Formula, Symmetry, Case, Theory, Remark, Result
baddeleyite-type HfO2, -, Cu at an interstitial site next to Mg on the Hf site, DFT-HSE06, -, (3-/-) thermodynamic transition level above the valence band edge 5.33 eV; (3-/-) thermodynamic transition level below the conduction band edge 0.35 eV
Sr2BaO3, No. 164, vacant Ba site, DFT-HSE06, further charges may be stable, (2-/0) thermodynamic transition level above the valence band edge 0.81 eV; (2-/0) thermodynamic transition level below the conduction band edge 3.35 eV
CdI2-type HfS2, -, Sc on the Hf site, r2SCAN+rVV10 with HSE06 band edges, -, acceptor ionization energy (-/0) 0.03 eV; (-/0) thermodynamic transition level below the conduction band edge 1.83 eV
Ag2Mo2O7, P-1, "Nb on Mo's site, site 2i at 0.24 0.73 0.04", DFT-HSE06, -, acceptor ionization energy (-/0) 0.62 eV; (-/0) thermodynamic transition level below the conduction band edge 2.47 eV
beta-PbO, Pbcm, Cl on O's site, r2SCAN+rVV10 with HSE06 band edges, -, (0/+) thermodynamic transition level above the valence band edge 2.95 eV; donor ionization energy (0/+) 0.00 eV
cubic CeO2, -, vacant Ce site, r2SCAN with HSE06 band edges, -, (3+/4+) thermodynamic transition level above the valence band edge 0.86 eV; (3+/4+) thermodynamic transition level below the conduction band edge 2.65 eV; (+/3+) thermodynamic transition level above the valence band edge 1.25 eV; (+/3+) thermodynamic transition level below the conduction band edge 2.26 eV; (0/+) thermodynamic transition level above the valence band edge 1.27 eV; donor ionization energy (0/+) 2.24 eV
ordered Cd0.5Zn0.5Se, No. 8, "F on the Se site, site 2a: 0.44 0 0.79", DFT-HSE06, -, (-/+) thermodynamic transition level above the valence band edge 1.72 eV; (-/+) thermodynamic transition level below the conduction band edge 0.12 eV
TaZn2N3, No. 36, antisite N on the Zn sublattice, DFT-HSE06, further charges may be stable, (3-/2-) thermodynamic transition level above the valence band edge 3.44 eV; (3-/2-) thermodynamic transition level below the conduction band edge 0.05 eV